With r2SCAN+rVV10//rev-vdW-DF2, we obtain for the elementary step Mo(CO)* + * → Mo* + CO* on Mo(321) (remark: the same calculation in rev-vdW-DF2 missed its lab check) an activation barrier relative to the adsorbed reactant of 0.66 eV.
With optB88-vdW//rev-vdW-DF2, we obtain for H$_2$O* → OH* + H* on Ru(10$\bar{1}$5) already carrying 8.9 × 10¹⁴ O adatoms/cm² (A = 1.35 nm²) (remark: the same calculation in rev-vdW-DF2 missed its lab check on clean surfaces' barriers; the layer rearranges into a higher form than its reference, and a lower one may exist; the search may have missed a lower arrangement of the layer) an activation barrier relative to the adsorbed reactant of 1.55 eV, a reverse E$_a$ relative to isolated adsorbed products of 0.96 eV, an E$_{TS}$ relative to the gas-phase reactant of 0.51 eV and a transition-state destabilisation relative to the clean surface, both energies referenced to the gas (positive = less stable) of 0.79 eV.
Calculations on the reaction N2H4* → NH2NH* + H* on Rh(111) with r2SCAN+rVV10//rev-vdW-DF2 (remark: the same calculation in rev-vdW-DF2 missed its lab check; the slab's lower magnetic state isn't used) yield an activation barrier relative to the adsorbed reactant of 0.88 eV and an E$_{TS}$ relative to the gas-phase reactant of -0.88 eV.